[DFT (r2SCAN)] B2 Fe4 Sc1 [Cmmm, No. 65]: logarithmic derivative of the magnetic moment with respect to volume = 1.36, inverse volume compressibility = 160 GPa
[DFT (r2SCAN)] Ca5 P3 [P6_3/mcm, No. 193]: logarithmic derivative of the magnetic moment with respect to volume = -0.13, inverse volume compressibility = 46.0 GPa
[DFT (r2SCAN)] Sc3Fe8Zn [R3m]: logarithmic derivative of the magnetic moment with respect to volume = 0.87, inverse volume compressibility = 120 GPa
[DFT (r2SCAN)] CrNi12Ga3 [P4/mmm]: logarithmic derivative of the magnetic moment with respect to volume = 1.94, inverse volume compressibility = 202 GPa